PBE predicts that a (010) slab of FeSb<sub>2</sub> in Pnnm (13.0 Å thick) has a workfunction of 4.69 eV.